Calculations on Pd4PtAg4 [I4/mmm] (+2% uniaxial strain along [001]) with DFT (r2SCAN) yield a mean transverse strain ε_trans of -0.835 %.

Calculations on Fe2CrCSn [P4/mmm] (-1.5% uniaxial strain along [001]) with DFT (r2SCAN) yield a mean transverse strain ε_trans of 0.213 %.

With DFT (r2SCAN), we obtain for W2TiSi2C5 [R3m] (+1% uniaxial strain along [0001]) a mean transverse strain ε_trans of -0.245 %.

Calculations on NaLuO2 [P63/mmc] (+2% uniaxial strain along [1-100]) with DFT (r2SCAN) yield a mean transverse strain ε_trans of -0.338 %.

Calculations on A15 SnTa₃ (ε_[111] = -0.5%, uniaxial) with DFT (r2SCAN) (remark: doubtful: the k-mesh, or the interpolation on it, may be too coarse) yield a mean transverse strain ε_trans of 0.257 %.

Calculations on Mn₂CaP₂ [#164] (ε_[0001] = +1.5%, uniaxial) with DFT (r2SCAN) yield a mean transverse strain ε_trans of -0.314 %.

Calculations on Al₅N₂P₂Sb [#160] (ε_[11-20] = +1.5%, uniaxial) with DFT (r2SCAN) yield a mean transverse strain ε_trans of -0.469 %.

Calculations on AlZnScO₄ [#160] (ε_[0001] = -3.6%, uniaxial) with DFT (r2SCAN) yield a mean transverse strain ε_trans of 1.217 %.